Computed values

With r²SCAN+rVV10, we obtain for the reaction In(CH3)3(g) → In(CH3)2* + CH3* (dissociative adsorption) at the two atoms of one dimer (bare As and bare As) on clean β2(2×4)-reconstructed InAs(001) (dimer in the top layer, surface cell of 2.96 nm²) a length of the new In-As bond in the product of 2.68 Å and a length of the new C-As bond in the product of 1.98 Å.